First-principles data

formula; symmetry; case; method; ionization potential (IP) [eV]
Al1 In3 P4; P4̄3m; (110)-oriented surface, InAlP₂ termination above P, from the bulk band edges; hybrid DFT (HSE06); 5.85